Computed values

According to HSE06, Ge2BiSbTe5 [Cm] (remark: doubtful: it includes the strain energy of another functional's geometry) has an energy of mixing from Ge2Sb2Te5 and Ge2Bi2Te5 in the Cm structure of 1.140 meV/atom.